When the reaction Si2H6* + Cl* → SiH3SiH2* + HCl* on Si-terminated IrSi(011) (axes b < a < c) is calculated with harmonic transition-state theory on rev-vdW-DF2 (remark: this method missed its lab check on barriers; an adsorbate has partly split), the log10 of the backward rate constant in s⁻¹ (300 °C, per site at unit coverages) is -2.3.
When Al(CH3)3Br* → Al(CH3)3* + Br* on Al/Sc-terminated Al3Sc(111) is calculated with harmonic transition-state theory on r²SCAN+rVV10//rev-vdW-DF2 (remark: the same calculation in rev-vdW-DF2 missed its lab check on barriers), the log10 of the backward rate constant in s⁻¹ (300 °C, per site at unit coverages) is 8.6.
When the reaction MoO(OH)Cl2* → MoO2Cl2* + H* on Si-terminated Mo5Si3(110) is calculated with harmonic transition-state theory on RPBE//rev-vdW-DF2 (remark: a lower path, on which other bonds change too, may exist; the barrier may be far too high, as the path may not begin at the reactant's lowest pose), the log10 of the backward rate constant in s⁻¹ (300 °C, per site at unit coverages) is 4.1.
We ran harmonic transition-state theory on rev-vdW-DF2 on the dissociation of SiI3N(C(CH3)(NCH3))(CH3)* into Me-amd* and SiI3* on the Ni-terminated δ-Ni2Si(100) surface (axes b < a < c) (Me-amd: N,N'-dimethylacetamidinate) (remark: this method missed its lab check on barriers; the path may rise further; only an estimate, as no saddle converged; further bonds break past the saddle) and found that its log10 of the backward rate constant in s⁻¹ (300 °C, per site at unit coverages) is -4.4 and its log10 of the reaction probability per collision from the gas (300 °C) is 0.0.